Calculated properties

Formula, Theory, Remark, Result
Ni migration in bulk fcc Al, r²SCAN, this method missed its lab check, "relative energy of substitutional Ni, referenced to the most stable Ni state there 0.00 eV; relative stability of the Ni_Al–V_Al pair (energy above the most stable Ni state there) 0.74 eV; excess energy of interstitial or interstitialcy Ni over the most favorable Ni state there 1.17 eV"
Ni diffusion along the Σ5 (310)[001] symmetric tilt grain boundary in fcc Ag, RPBE, the same calculation in r2SCAN missed its lab check, "relative energy of substitutional Ni, referenced to the most stable Ni state there 0.20 eV; relative stability of the Ni_Ag–V_Ag pair (energy above the most stable Ni state there) 0.57 eV; excess energy of interstitial or interstitialcy Ni over the most favorable Ni state there 0.00 eV"
Ni diffusion along the Σ5 (001) twist grain boundary in fcc Cu, r²SCAN, this method missed its lab check, "relative energy of substitutional Ni, referenced to the most stable Ni state there 0.00 eV; relative stability of the Ni_Cu–V_Cu pair (energy above the most stable Ni state there) 0.62 eV"
Ni diffusion along the Σ7 (321)[-111] symmetric tilt grain boundary in bcc W, GGA-PBEsol, the same calculation in r2SCAN missed its lab check, "relative energy of substitutional Ni, referenced to the most stable Ni state there 0.00 eV; excess energy of interstitial or interstitialcy Ni over the most favorable Ni state there 0.35 eV"